Calculated properties

HSE06 + Boltzmann transport with a constant mean free path run on LaCuGe2 (Cmcm), r2SCAN structure, axes c < a < b (remark: not checked against measurements) finished: transverse orbital magnetoresistance Δρ/ρ (averaged over three axes, with field times mean free path at 100 T nm) = 4.5 %, transverse orbital magnetoresistance Δρ/ρ (averaged over three axes, with field times mean free path at 1000 T nm) = 110 %, longitudinal orbital magnetoresistance Δρ/ρ (averaged over three axes, with field times mean free path at 100 T nm) = 2.8 %, longitudinal orbital magnetoresistance Δρ/ρ (averaged over three axes, with field times mean free path at 1000 T nm) = 44 %